First-principles data

When Ba2Ca2As2O in I4/mmm is calculated with GGA-PBEsol, the bulk modulus is 50 GPa.

We ran MACE-MPA-0 (machine-learned potential) on Mg3Cu2Se5 in R-3m, No. 166 and found that its bulk modulus is 67 GPa.

When Cu2InScO4 in C2/m, No. 12 is calculated with GGA-PBEsol, the bulk modulus is 139 GPa.

We ran r²SCAN on Be5Sc in P6/mmm, No. 191 and found that its bulk modulus is 111 GPa.

We ran GGA-PBEsol on ScIn2Ga2N5 in R3m, No. 160 and found that its bulk modulus is 152 GPa.

When Hf2N2S in P63/mmc is calculated with GGA-PBEsol, the bulk modulus is 184 GPa.

When MoSi4C5 in P3m1, No. 156 is calculated with GGA-PBEsol, the bulk modulus is 222 GPa.

When Ge5SSe2Te2 in R-3m, No. 166 is calculated with GGA-PBEsol, the bulk modulus is 63 GPa.

We ran GGA-PBEsol on SrAgPdGe2 in I-4m2, No. 119 and found that its bulk modulus is 83 GPa.

We ran r²SCAN on NaLi2Ac3Sb3H3 in R3 and found that its bulk modulus is 53 GPa.

When BaCu2P2 in P4/nmm is calculated with PET-OMat-S (machine-learned potential), the bulk modulus is 74 GPa.

When Sc3AuZn3Si2 in P-62m, No. 189 is calculated with PET-MAD-S 1.6 (machine-learned potential), the bulk modulus is 99 GPa.

When RuPtGeSi in Pmc2_1, No. 26 is calculated with MACE-MPA-0 (machine-learned potential), the bulk modulus is 162 GPa.

When Ga4AlAsP4 in R3m, No. 160 is calculated with PET-OMAD-S (machine-learned potential), the bulk modulus is 76 GPa.

When InAl3S4 in P6_3mc, No. 186 is calculated with HSE06+D3(BJ), the bulk modulus is 40 GPa.

We ran GGA-PBEsol on LaNi2B2 in C2/c, No. 15 and found that its bulk modulus is 159 GPa.

When CuInSn in F-43m is calculated with PET-OMat-S (machine-learned potential), the bulk modulus is 63 GPa.

When RhCuTe4 in P2/m, No. 10 is calculated with SevenNet-l3i5 (machine-learned potential), the bulk modulus is 35 GPa.

We ran PET-MAD-S 1.6 (machine-learned potential) on AgZrZnSn in Pmmm, No. 47 and found that its bulk modulus is 98 GPa.

When In6NP2As3 in P3m1 is calculated with PET-OMAD-S (machine-learned potential), the bulk modulus is 63 GPa.

When Li6OTe2 in P-3m1, No. 164 is calculated with GGA-PBEsol, the bulk modulus is 36 GPa.

We ran GGA-PBEsol on Ra2YPO6 in Fm-3m, No. 225 and found that its bulk modulus is 159 GPa.

When MgGa2Se4 in P-42m, No. 111 is calculated with HISS, the bulk modulus is 45 GPa.

When In4P3Sb in I-42m is calculated with GFN1-xTB (tight binding), the bulk modulus is 63 GPa.

When SrLaAg2Sb2 in P-3m1, No. 164 is calculated with PET-MAD-S 1.6 (machine-learned potential), the bulk modulus is 48 GPa.

When Hf4RhCd in P4/mmm, No. 123 is calculated with GGA-PBEsol, the bulk modulus is 129 GPa.

When KRbTl2O2 in Cm, No. 8 is calculated with MACE-MPA-0 (machine-learned potential), the bulk modulus is 21 GPa.

We ran PET-OMat-S (machine-learned potential) on Fe3Rh in Pm-3m, No. 221 (remark: not the ground state) and found that its bulk modulus is 85 GPa.

We ran LDA on CaCd2C3N6 in C2/m, No. 12 and found that its bulk modulus is 101 GPa.

When CaLaPdCu in Amm2, No. 38 is calculated with GGA-PBEsol, the bulk modulus is 56 GPa.

When Zr6Cr3NiIr2 in Cmmm, No. 65 is calculated with GGA-PBEsol, the bulk modulus is 165 GPa.

When Sr4La2AlInO2 in I4/mmm, No. 139 is calculated with HSE06, the bulk modulus is 52 GPa.